According to RPBE//r²SCAN+rVV10, initially bare tetragonal SrTiO3(001), TiO2-ended, after adsorbing 5.0 HF per nm² (1.21 nm² cell) (remark: a rebuilt layer, which a real surface needn't reach) has a vacuum level offset between the modified and unmodified surfaces (modified minus unmodified), referenced to the bulk-like region of the slab of 0.40 eV. At the HSE06//r²SCAN+rVV10 level, GaN(10-10) passivated by one OH on each outermost Ga and one H on each outermost N, after replacing 2.0 OH per nm² by Br (in-plane supercell area: 0.99 nm2) shows a vacuum level offset between the modified and unmodified surfaces (modified minus unmodified), referenced to the bulk-like region of the slab of 0.49 eV. According to r²SCAN+rVV10, initially clean amorphous Al2O3 with 2.7 O atoms per nm² replaced by S (in-plane supercell area: 1.11 nm2) (remark: a rebuilt layer, which a real surface needn't reach; one patch of a glass that a learned potential made) has a vacuum level offset between the modified and unmodified surfaces (modified minus unmodified), referenced to the bulk-like region of the slab of 0.58 eV. At the HSE06//r²SCAN+rVV10 level, initially bare (110)-oriented GaAs after a surface uptake of 6.7 × 10¹⁴ HCl/cm² (in-plane supercell area: 1.35 nm2) (remark: a rebuilt layer, which a real surface needn't reach; r2SCAN+rVV10 missed its lab check on level shifts) shows a vacuum level offset between the modified and unmodified surfaces (modified minus unmodified), referenced to the bulk-like region of the slab of -0.42 eV.